DFT results

Compound	Case	Functional	Remark	Result
clean AlN(101̄0) surface	surface Al atom (bonded to H and 3 N; 0.1 Å below the adsorbate-free surface's top heavy atom) beside intact adsorbed SiH3(NMe2), 1.08 nm⁻² coverage	HSE06 ΔSCF on r²SCAN+rVV10 geometries	its lab check passed, but had no case like this; at best metastable, as a reacted form is lower	Al 2p3/2 core-level shift with respect to the substrate line -0.11 eV
hydroxylated α-Al2O3(0001), with 15.3 bridging OH per nm²	Al atom (in a molecule with no bond to the surface; bonded to 3 C) of intact adsorbed Al2Me6, coverage 0.73 per nm²	HSE06 ΔSCF on r²SCAN+rVV10 geometries	not checked against measurements; partly dissociated, with a bond stretched by over 18%	core-level Al 2p3/2 binding-energy shift (relative to Al bonded to 4 C in gaseous Al2Me6) -2.12 eV